Simulation summary

* orthorhombic Ag2In in No. 62, (010) slab, 8.4 Å slab: r2SCAN+D4 γ_surf 1.01 J m⁻²
* GaAl4PSb4 in Imm2, (100) surface, 6.4 Å film: r2SCAN γ_surf 0.68 J m⁻²
* rhombohedral Mg4IrRh3 in No. 166, (10-10) slab, 5.0 Å slab: r2SCAN γ_surf 1.83 J m⁻²
* tetragonal hafnium diantimonide in No. 140, (101) slab, 6.8 Å slab: PBEsol γ_surf 0.92 J m⁻²
* Ti3PdNi2 in P4/mmm, (101) surface, 10.8 Å film: HSE06 (remark: doubtful: it includes the strain energy of another functional's geometry) γ_surf 1.83 J m⁻²
* Ti3MoC3 in Cmcm, (001) surface, 10.7 Å film: r2SCAN γ_surf 1.83 J m⁻²
* orthorhombic MgRhSi2 in No. 63, (010) slab, 13.4 Å slab: PBEsol γ_surf 1.30 J m⁻²
* rhombohedral NaCd4As3 in No. 166, (11-20) slab, 8.9 Å slab: PBEsol γ_surf 0.50 J m⁻²
* orthorhombic CrPd5Au6 in No. 71, (001) slab, 17.9 Å slab: r2SCAN (remark: not the ground state) γ_surf 1.38 J m⁻²
* monoclinic ordered In0.6Al0.4P in No. 5, (100) slab, 9.0 Å slab: PBEsol γ_surf 1.35 J m⁻²
* orthorhombic ZrPtSi2 in No. 63, (001) slab, 7.8 Å slab: PBEsol γ_surf 1.73 J m⁻²
* hexagonal Ti2PtAl3 in No. 194, (10-10) slab, 13.4 Å slab: PBEsol γ_surf 1.72 J m⁻²
* tetragonal Au5Ag4 in No. 139, (100) slab, 13.0 Å slab: r2SCAN γ_surf 1.12 J m⁻²
* hexagonal Ca2YGa6 in No. 191, (10-10) slab, 19.0 Å slab: LDA γ_surf 1.25 J m⁻²
* orthorhombic VMo11 in No. 71, (001) slab, 13.2 Å slab: r2SCAN γ_surf 2.99 J m⁻²
* cubic Cs2InCrI6 in No. 225, (110) slab, 8.3 Å slab: HSE06 (remark: not the ground state) γ_surf 0.09 J m⁻²
* monoclinic barium indium oxide in No. 12, (001) slab, 17.8 Å slab: r2SCAN+D3(BJ)-ATM γ_surf 1.18 J m⁻²
* Hf4ZrRh in P4/mmm, (110) surface, 4.5 Å film: PET-OMat-S (machine-learned potential) γ_surf 1.35 J m⁻²
* tetragonal URh2Ge2 in No. 129, (100) slab, 6.2 Å slab: PBEsol (remark: not the ground state; doubtful: the cell's symmetry or starting geometry may have kept it from a lower structure) γ_surf 1.67 J m⁻²
* monoclinic Ca2ZnGa6 in No. 12, (110) slab, 10.1 Å slab: HISS (remark: doubtful: it includes the strain energy of another functional's geometry) γ_surf 0.82 J m⁻²
* tetragonal PtAg3Zn4 in No. 123, (110) slab, 4.1 Å slab: HSE06 (remark: doubtful: it includes the strain energy of another functional's geometry) γ_surf 1.00 J m⁻²
* orthorhombic lead hexafluorozirconate in No. 67, (110) slab, 15.6 Å slab: PBEsol γ_surf 0.33 J m⁻²
* orthorhombic Nb5Au in No. 65, (100) slab, 4.6 Å slab: vdW-DF3-opt1 (remark: doubtful: it includes the strain energy of another functional's geometry) γ_surf 2.26 J m⁻²
* Cs2AsF5 in I4mm, (100) surface, 16.5 Å film: PBEsol γ_surf 0.16 J m⁻²